Simulation summary

HSE06 run on SbAsP2Se6 [P1, triclinic] finished: calculated band gap = 1.09 eV
r2SCAN run on Ni4As3Se5 [R3] finished: calculated band gap = 0.00 eV
r2SCAN run on TaW3C4 [P-6m2, hexagonal] finished: calculated band gap = 0.00 eV
PBE run on CsCuBeCl4 [I-4] finished: calculated band gap = 2.83 eV
r2SCAN run on SrLaRuO4 [I4mm, tetragonal] finished: calculated band gap = 0.00 eV
HSE06 run on CdNi3O4 [Pm-3n, cubic] finished: calculated band gap = 1.79 eV
r2SCAN run on RbLiCrO4 [P63, hexagonal] finished: calculated band gap = 3.27 eV
r2SCAN run on ScBe3As3 [P63/mmc] finished: calculated band gap = 0.00 eV
HSE06 run on Cs4Sn3Br12 [R-3m] finished: calculated band gap = 0.68 eV
HSE06 run on Ag3CrO4F [P-43m, cubic] finished: calculated band gap = 2.47 eV
r2SCAN run on CsSrCd4 [Imm2, orthorhombic] finished: calculated band gap = 0.00 eV
HSE06 run on Na2HgMoF4 [I4/mmm, tetragonal] finished: calculated band gap = 1.72 eV